DFT results

- CaFe2PAs [I4mm], (1 0 0)-oriented surface, film thickness 7.8 Å: DFT (PBE) (remark: doubtful) average DOS within approximately ±0.2 eV of the Fermi level 1.134 states/eV per atom